Simulation summary

[GGA-PBEsol] Ge2SnSi3N8 (Pm): excess enthalpy over a mechanical mixture of Pm GeSi2N4 and Pm GeSn2N4 = 89.42 meV atom⁻¹